Simulation summary

compound & space group & case & theory & volume [Å³ per atom] \\
\hline
Cd2TeSe & P-4m2 & - & CHGNet 0.3.0 (machine-learned potential) & 33 \\
AgH4InO4 & P2/m & - & SevenNet-l3i5+D3(BJ) (machine-learned potential) & 10 \\
MoWS$_2$Se$_2$ & P$\bar{6}$m2 & +1.5% strain applied along the [1$\bar{1}$00] axis & PBE+D3(BJ) & 19 \\
Si3CO8 & C2/m & at 12 GPa & PBE & 7 \\
Ni9Al3C & P4/mmm & - & PET-OMat-S (machine-learned potential) & 11 \\
GeHf$_5$N$_8$ & Pm & - & PET-MAD-S 1.6 (machine-learned potential) & 15 \\
Nb3CS2 & P-3m1 & - & PBEsol & 14 \\
Pd$_2$CaP$_2$ & I4/mmm & - & LDA & 16 \\